Calculated properties

Q: What does RPBE on r2SCAN+rVV10 geometries give for a shorted capacitor of polar (Pca21) Hf0.5Zr0.5O2 (001) between Ti-ended TiN(111) electrodes (8 cation planes thick, ordered alloy, rock-salt TiN strained to fit the film, abrupt single-domain model, polarization counted from cubic fluorite, with Y in place of all the outermost cations and 1/2 O removed for each outermost cation at its top interface, polarized toward the top interface) (remark: not checked against measurements)?
A: The out-of-plane electric field E_film (negative if opposed to the polarization P) is -1.4 MV/cm.